We ran r2SCAN+rVV10+SOC on NiTe(11-20) (space group R3m) (20.7 Å slab) (remark: doubtful: it includes the strain energy of another functional's geometry) and found that its surface formation energy is 0.73 J/m². When CaBiO2Cl(010) (space group P2_1/m) (8.2 Å slab) is calculated with PBEsol+D3(BJ) (remark: doubtful: it includes the strain energy of another functional's geometry), the surface formation energy is 0.78 J/m². When ThZn4(100) (space group I4/mmm) (8.4 Å slab) is calculated with PET-OMat-S (machine-learned potential), the surface formation energy is 1.19 J/m². We ran PBEsol on the (11-20) surface of HfAgZn (space group P-6m2) (11.3 Å film) and found that its surface formation energy is 1.74 J/m². We ran r2SCAN+D3(BJ) on Ag2CuSnSe4(100) (space group I-42m) (8.5 Å slab) and found that its surface formation energy is 0.70 J/m². When the (001) surface of CaSnF6 (space group Fm-3m) (12.7 Å film) is calculated with LDA (remark: doubtful: it includes the strain energy of another functional's geometry), the surface formation energy is 0.38 J/m². We ran HSE06 on the (100) surface of Ti3MoC4 (space group I4/mmm) (4.3 Å film) (remark: doubtful: it includes the strain energy of another functional's geometry) and found that its surface formation energy is 1.81 J/m². We ran r2SCAN on Ni6SnTe2(100) (space group I4mm) (3.7 Å slab) and found that its surface formation energy is 1.22 J/m².